First-principles data

Calculations on the Au(001)/P4mm-BaTiO3(001)/Au(001) junction in short circuit (17 cation planes thick, ending in TiO2, fcc Au strained to fit the film, abrupt single-domain model) with RPBE on r²SCAN+rVV10 geometries (remark: the same calculation in HSE06 missed its lab check; sensitive to the k-mesh; carriers spilled into the film in r2SCAN+rVV10, so barriers and fields reflect a pinned band edge, not the interface) yield an electron injection barrier at the electrode from which the polarization points away of -0.10 eV, an electron barrier height for polarization directed toward the interface of -0.26 eV, a φ_Bp at the interface where P points from the electrode into the film of 1.98 eV and a Schottky barrier for holes Φ_Bp (P toward the contact) of 2.14 eV.
With spin-polarized r²SCAN+rVV10 on geometries relaxed without spin, we obtain for a shorted capacitor of wurtzite GaN (0001) between C-ended TaC(111) electrodes (8 cation planes thick, rock-salt TaC strained to fit the film, single domain) (remark: the same calculation in HSE06 missed its lab check; an interface reacted; in GaN, electron barriers came out too high and hole barriers too low) an electron injection barrier at the electrode from which the polarization points away of 0.69 eV, an electron barrier height for polarization directed toward the interface of 1.59 eV, a φ_Bp at the interface where P points from the electrode into the film of 1.62 eV and a Schottky barrier for holes Φ_Bp (P toward the contact) of 0.72 eV.
With RPBE on r²SCAN+rVV10 geometries, we obtain for a shorted capacitor of wurtzite ZnO (0001) between Pd(111) electrodes (8 cation planes thick, fcc Pd strained to fit the film, abrupt single-domain model) (remark: the same calculation in HSE06 missed its lab check; sensitive to spin; a band edge is near the Fermi level in r2SCAN+rVV10, so carriers may spill into the film) an electron injection barrier at the electrode from which the polarization points away of 0.00 eV, an electron barrier height for polarization directed toward the interface of 0.13 eV, a φ_Bp at the interface where P points from the electrode into the film of 0.92 eV and a Schottky barrier for holes Φ_Bp (P toward the contact) of 0.78 eV.
Calculations on a capacitor at V = 0 (film: wurtzite AlN (0001), both electrodes: TiN (111) with Ti termination) (8 cation planes thick, rock-salt TiN strained to fit the film, abrupt single-domain model) with RPBE on r²SCAN+rVV10 geometries (remark: the same calculation in HSE06 missed its lab check; sensitive to spin) yield an electron injection barrier at the electrode from which the polarization points away of 1.85 eV, an electron barrier height for polarization directed toward the interface of 2.17 eV, a φ_Bp at the interface where P points from the electrode into the film of 2.50 eV and a Schottky barrier for holes Φ_Bp (P toward the contact) of 2.18 eV.